Crystal  Symmetry  Method  Result
Y2AsO2  I4/mmm  HSE06 hybrid DFT  density of states within about 0.2 eV of the Fermi level 0.130 states/eV per atom; shear modulus (Hill average) 27.73 GPa; Young's modulus (Hill average) 74.74 GPa; elastic constant C11 144.5 GPa; elastic constant C12 87.65 GPa; elastic constant C13 34.18 GPa
Ag₂InLu  Fm3̄m  r2SCAN-L  density of states within about 0.2 eV of the Fermi level 0.347 states/eV per atom; mean Fermi velocity 7.688 10⁵ m/s